Simulation summary

Formula & Space group & Functional & Remark & Magnetization M [Bohr magnetons per atom] \\
\hline
HfCrC2 & P4/mmm & WC & not the ground state & 0.41 \\